DFT results

GeBiSbSe4 [R3m] was studied in rev-vdW-DF2, where its enthalpy of formation equals -0.3 eV/atom.
Within DFT-LDA, FeCoB2 [No. 119] (remark: doubtful: it includes the strain energy of another functional's geometry) is found to have an enthalpy of formation of -0.5 eV/atom.
GdV6Pb2Sn4 [P6/mmm] was studied in PBE+U, where its enthalpy of formation equals -0.1 eV/atom.
In5AlP2As4 [No. 8] was studied in DFT (PBEsol) (remark: doubtful: it includes the strain energy of another functional's geometry), where its enthalpy of formation equals -0.2 eV/atom.
Within DFT (PBE), CrVO2S2 [Cmmm] is found to have an enthalpy of formation of -1.3 eV/atom.
Ta2Se5 [Pmm2] was studied in DFT (PBEsol), where its enthalpy of formation equals -0.3 eV/atom.
In experiments on NiAl3 (orthorhombic, Pnma), the formation enthalpy is -36 kcal/mol (298 K). Within MACE-MPA-0 (machine-learned potential), NiAl3 [I4/mmm] is found to have an enthalpy of formation of -0.2 eV/atom.
Au3CuNi2Sn2 [Amm2] was studied in DFT (PBE) (remark: doubtful: it includes the strain energy of another functional's geometry), where its enthalpy of formation equals 0.0 eV/atom.
Within DFT-LDA, ZrSiN2O [No. 9] is found to have an enthalpy of formation of -2.1 eV/atom.
In the lab, Nb2O5 (phase not stated) shows a formation enthalpy of -1901 kJ/mol (298 K). Within RPBE, Nb2O5 [Pbam] (remark: doubtful: it includes the strain energy of another functional's geometry) is found to have an enthalpy of formation of -2.5 eV/atom.
Bi2S2ICl [No. 31] was studied in DFT (r2SCAN) (remark: doubtful: it includes the strain energy of another functional's geometry), where its enthalpy of formation equals -0.7 eV/atom.
Within MACE-MPA-0 (machine-learned potential), Mo2Ni [No. 164] is found to have an enthalpy of formation of 0.2 eV/atom.